Pd4CuGaP (P4/mmm) by r²SCAN -> bulk modulus 174 GPa
α-Zn₂V₂O₇ (C2/c, no. 15) by HSE06 -> theoretical least direct gap 4.15 eV
Fe₃Ni₂₀B₆ (Fm3̄m, no. 225) by r²SCAN -> volume 9.6 Å³/atom
W(N₃)₆ (P3̄, no. 147), (112̄0)-oriented surface by r²SCAN+rVV10 (remark: perhaps lowered by a distortion) -> surface energy 0.12 J/m2
Ag₂ZnSiS₄ (Pc, no. 7) by r²SCAN -> net magnetic moment 0.00 μB/atom
ordered Ga₀.₅Al₀.₅Sb (R3m, no. 160), (112̄0)-oriented surface by HSE06, as a correction to r²SCAN -> ionisation energy by HSE06 5.01 eV, electron affinity by HSE06 4.00 eV
MgCu5 (F-43m), (110) surface by r²SCAN -> surface energy 1.43 J/m2
Y₂ZrN (Immm, no. 71), (103)-oriented surface by r²SCAN+rVV10 -> work function 3.04 eV